(201)-oriented Li2Mn2GaTe5 surface (space group C2) / r²SCAN / work function Φ 5.50 eV
Lu2ScFe2Si3 (space group Cmcm) / r²SCAN / density 7.22 g/cc / signed distance to the hull of all other phases (positive above) 8 meV per atom / cohesive energy E_c 5.16 eV atom⁻¹ / DOS at E_F 0.52 per eV per atom
BiSc2Se5 (space group R-3m) / r²SCAN+rVV10 / density 5.54 g/cc / signed distance to the hull of all other phases (positive above) 132 meV per atom / cohesive energy E_c 4.30 eV atom⁻¹ / DOS at E_F 0.31 per eV per atom
CuFeIn2O5 (space group P-6m2) / r²SCAN+U+rVV10 / energy lowering from the trial's own spin structure to the most stable one found, whether collinear or non-collinear 13.7 meV per magnetic atom / non-collinear energy gain ΔE at fixed cell and atomic positions 17.8 meV per magnetic atom / angle between moments on the nearest non-collinearly aligned neighbours 120 degrees / energy lowering from the most stable collinear to a non-collinear spin structure 13.7 meV per magnetic atom / E(lowest coplanar or collinear) − E(noncoplanar) 0.0 meV per magnetic atom / stabilization energy of the lowest collinear or noncollinear state relative to the ferromagnet 214 meV per magnetic atom
Be4Ni3Al5O16 (space group P1) / r²SCAN+U / maximum local moment m_max 1.05 μB / magnetization 0.15 T / energy advantage of parallel spin alignment over the best alternative arrangement 2 meV per magnetic atom
Cu3MoO6 (space group P-1) / r²SCAN / formation energy -1.28 eV atom⁻¹
CaZnSn2 (space group Cmc21) / r²SCAN / net spin moment 0.00 μ_B/atom
V4ZnSi3 (space group I4/mcm) / r²SCAN / net spin moment 0.00 μ_B/atom